With B2GP-PLYP-D3(BJ)//ωB97X-D3(BJ), we obtain for the dissociation of GeBr4 into GeBr3 and Br in the gas phase (remark: not checked against measurements) a bond strength (BDE, 0 K) of 3.07 eV.

Calculations on the gas-phase atomization of CS to C + S with PBE0-D3(BJ)//ωB97X-D3(BJ) (remark: not checked against measurements) yield a bond strength (BDE, 0 K) of 7.21 eV.

With B2GP-PLYP-D3(BJ)//ωB97X-D3(BJ), we obtain for the gas-phase dissociation AlF3(NCMe) → AlF3 + MeCN (NCMe: acetonitrile) (remark: not checked against measurements) a bond strength (BDE, 0 K) of 1.36 eV.

Calculations on the gas-phase dissociation TiOBr → TiBr + O with CCSD(T)//ωB97X-D3(BJ) (remark: not checked against measurements; some of this molecule's thresholds have a large triples correction) yield a bond strength (BDE, 0 K) of 7.26 eV.

With r2SCAN-D4//ωB97X-D3(BJ), we obtain for the gas-phase dissociation Ru(CO)4(PMe3) → Ru(CO)4 + PMe3 (remark: not checked against measurements) a bond strength (BDE, 0 K) of 2.02 eV.

With ωB97M-V//ωB97X-D3(BJ), we obtain for the dissociation of SeOF4 into SeOF3 and F in the gas phase (remark: not checked against measurements) a bond strength (BDE, 0 K) of 3.01 eV.

With ωB97M-V//ωB97X-D3(BJ), we obtain for F atom loss from gas-phase CF3OCF=CF2 to form CF3OCCF2 (parent molecule: perfluoro(methyl vinyl ether)) (remark: not checked against measurements) a bond strength (BDE, 0 K) of 5.31 eV.

Calculations on the dissociation of IF6 into IF5 and F in the gas phase with ωB97M-V//ωB97X-D3(BJ) (remark: not checked against measurements) yield a bond strength (BDE, 0 K) of 1.04 eV.

With CCSD(T)//ωB97X-D3(BJ), we obtain for the dissociation of GeF2Br into GeF2 and Br in the gas phase (remark: not checked against measurements) a bond strength (BDE, 0 K) of 1.01 eV.

Calculations on the dissociation of ClF5 into ClF4 and F in the gas phase with ωB97M-V//ωB97X-D3(BJ) (remark: not checked against measurements) yield a bond strength (BDE, 0 K) of 1.77 eV.

Calculations on the gas-phase dissociation In(OMe) → In + OCH3 with B2GP-PLYP-D3(BJ)//ωB97X-D3(BJ) (remark: not checked against measurements) yield a bond strength (BDE, 0 K) of 3.48 eV.

Calculations on the gas-phase dissociation SnH(vinyl) → SnH + C2H3 with B2GP-PLYP-D3(BJ)//ωB97X-D3(BJ) (remark: not checked against measurements) yield a bond strength (BDE, 0 K) of 2.77 eV.

Calculations on the dissociation of CF3NO into CF2NO and F in the gas phase (parent molecule: trifluoronitrosomethane) with PBE0-D3(BJ)//ωB97X-D3(BJ) (remark: not checked against measurements) yield a bond strength (BDE, 0 K) of 3.96 eV.

With CCSD(T)//ωB97X-D3(BJ), we obtain for the dissociation of SiOF into SiO and F in the gas phase (remark: not checked against measurements) a bond strength (BDE, 0 K) of 3.54 eV.

Calculations on the gas-phase dissociation CF3COMe → CF3C(O)CH2 + H (parent molecule: 1,1,1-trifluoroacetone) with PBE0-D3(BJ)//ωB97X-D3(BJ) (remark: not checked against measurements) yield a bond strength (BDE, 0 K) of 3.91 eV.

Calculations on the gas-phase dissociation ZrCpBr → ZrCp + Br with B2GP-PLYP-D3(BJ)//ωB97X-D3(BJ) (remark: not checked against measurements; a ground state's spin is unsure) yield a bond strength (BDE, 0 K) of 5.15 eV.

With r2SCAN-D4//ωB97X-D3(BJ), we obtain for the gas-phase dissociation GeMe(OMe)2 → Ge(OMe)2 + CH3 (remark: not checked against measurements) a bond strength (BDE, 0 K) of 0.96 eV.

Calculations on the gas-phase dissociation PdF3 → PdF2 + F with PBE0-D3(BJ)//ωB97X-D3(BJ) (remark: not checked against measurements; a ground state's spin is unsure) yield a bond strength (BDE, 0 K) of 1.85 eV.

With PBE0-D3(BJ)//ωB97X-D3(BJ), we obtain for the gas-phase dissociation Hf(MeCp)2Me(OMe) → Hf(MeCp)2Me + OCH3 (remark: not checked against measurements) a bond strength (BDE, 0 K) of 4.40 eV.

With r2SCAN-D4//ωB97X-D3(BJ), we obtain for the gas-phase dissociation SiH2(OtBu) → SiH2 + OtBu (remark: not checked against measurements) a bond strength (BDE, 0 K) of 3.91 eV.

Calculations on the gas-phase dissociation TiOCl → TiCl + O with ωB97M-V//ωB97X-D3(BJ) (remark: not checked against measurements; unsure, as CCSD(T) disagrees) yield a bond strength (BDE, 0 K) of 6.87 eV.

Calculations on the gas-phase dissociation c-C5F10 → C5F9 (SMILES F[C]1C(F)(F)C(F)(F)C(F)(F)C1(F)F) + F (parent molecule: decafluorocyclopentane) with PBE0-D3(BJ)//ωB97X-D3(BJ) (remark: not checked against measurements) yield a bond strength (BDE, 0 K) of 4.57 eV.

With r2SCAN-D4//ωB97X-D3(BJ), we obtain for the dissociation of FNO into NF and O in the gas phase (remark: not checked against measurements) a bond strength (BDE, 0 K) of 5.75 eV.

With ωB97M-V//ωB97X-D3(BJ), we obtain for the gas-phase dissociation Li(O2CH) → Li + O2CH (remark: not checked against measurements) a bond strength (BDE, 0 K) of 5.39 eV.

With PBE0-D3(BJ)//ωB97X-D3(BJ), we obtain for the gas-phase dissociation GeMeCl2 → GeCl2 + CH3 (remark: not checked against measurements) a bond strength (BDE, 0 K) of 1.31 eV.

Calculations on the gas-phase dissociation Ru(EtCp)Me(CO) → RuMe(CO) + EtCp with PBE0-D3(BJ)//ωB97X-D3(BJ) (remark: not checked against measurements) yield a bond strength (BDE, 0 K) of 3.67 eV.

With ωB97M-V//ωB97X-D3(BJ), we obtain for the gas-phase dissociation Ni(CO)3(PMe3) → Ni(CO)3 + PMe3 (remark: not checked against measurements) a bond strength (BDE, 0 K) of 1.30 eV.

With ωB97M-V//ωB97X-D3(BJ), we obtain for the gas-phase dissociation InMe2(dmae) → InMe2 + dmae (dmae: 2-dimethylaminoethoxo) (remark: not checked against measurements) a bond strength (BDE, 0 K) of 4.08 eV.

With r2SCAN-D4//ωB97X-D3(BJ), we obtain for the gas-phase dissociation Mo(NtBu)Cl2 → MoCl2 + NtBu (remark: not checked against measurements) a bond strength (BDE, 0 K) of 4.86 eV.

With B2GP-PLYP-D3(BJ)//ωB97X-D3(BJ), we obtain for the dissociation of ZnBr2 into ZnBr and Br in the gas phase (remark: not checked against measurements) a bond strength (BDE, 0 K) of 3.77 eV.

Calculations on the gas-phase dissociation Mo(NtBu)(NMe2)2 → Mo(NMe2)2 + NtBu with r2SCAN-D4//ωB97X-D3(BJ) (remark: not checked against measurements; a ground state's spin is unsure) yield a bond strength (BDE, 0 K) of 4.44 eV.

With B2GP-PLYP-D3(BJ)//ωB97X-D3(BJ), we obtain for the dissociation of ReI3 into ReI2 and I in the gas phase (remark: not checked against measurements) a bond strength (BDE, 0 K) of 2.37 eV.